First-principles data

formula & system & theory & remark & reaction energy E_rxn, non-interacting separate adsorbates [eV] \\
\hline
Si3H8(ad) → SiH3SiHSiH3(ad) + H(ad) on Ni/Si-terminated NiSi(111) precovered with CO at 8.6 × 10¹⁴ cm⁻² & cell cross-section 1.16 nm^2 & optB88-vdW//rev-vdW-DF2 & not checked against measurements; the surface itself rearranges; the layer rearranges into a higher form than its reference, and a lower one may exist & 0.29 \\
HF* + * → F* + H* on Ir(100), with * a surface site & - & r2SCAN+rVV10//rev-vdW-DF2 & not checked against measurements & -0.71 \\